With DFT (PBEsol), we obtain for tetragonal SrMg₂Ag₄ [I4/mmm] (under uniaxial strain of +3% in the [110] direction, other dimensions fixed) (remark: doubtful) a N(E) within ~0.2 eV of E_F of 0.340 states/eV per atom.
Calculations on tetragonal Fe₉Co₂Pd [P4/mmm] with DFT (PBEsol) yield a ΔE_f of 0.03 eV/atom.
Calculations on cubic Cd₃SbBr₃ [Pm-3m] with WC yield a N(E) within ~0.2 eV of E_F of 0.181 states/eV per atom.
With DFT (r2SCAN), we obtain for monoclinic Mg₂Ge₂P₃As [Pm] (-2% uniaxial strain parallel to [001]) a maximum distance from Ge to its first-shell neighbors of 2.580 angstrom and a mean transverse strain ε_trans of 0.561 %.